- hexagonal gallium mononitride, native N interstitial paired with a B substitutional on Ga, charge -1, Cs symmetry, local vibrational mode: the 3rd highest of 10, shared by the defect's N and B: DFT (r2SCAN) ¹¹B→¹⁰B isotope shift of the harmonic frequency for the defect's B atom 12.4 cm⁻¹, isotopic shift in harmonic frequency on replacing the defect's ¹⁴N with ¹⁵N -6.0 cm⁻¹
- ferroelectric orthorhombic hafnium(IV) oxide, Si substitutional on Hf paired with a C substitutional on O, charge +4, at a 4-fold site of O, C1 symmetry, local vibrational mode: the 4th highest of 5: DFT (r2SCAN) (remark: its lab check passed, but had no case like this) change in harmonic wavenumber when the defect's carbon-12 atom is replaced by carbon-13 -2.6 cm⁻¹, ²⁸Si→³⁰Si isotope shift of the harmonic frequency for the defect's Si atom -6.8 cm⁻¹
- alpha-germanium, interstitial F paired with a substitutional C dopant, at the measured lattice, charge +1, Cs symmetry, local vibrational mode: the highest of 4: DFT (r2SCAN) change in harmonic wavenumber when the defect's carbon-12 atom is replaced by carbon-13 -20.1 cm⁻¹
- 4H-carborundum, interstitial O paired with a Be substitutional on Si, 4H polytype, charge -1, Cs symmetry, local vibrational mode: the 3rd highest of 4, in a phonon gap: DFT (r2SCAN) (remark: its lab check passed, but had no case like this) change in harmonic vibrational frequency upon ¹⁸O labeling of the ¹⁶O atom of the defect -1.9 cm⁻¹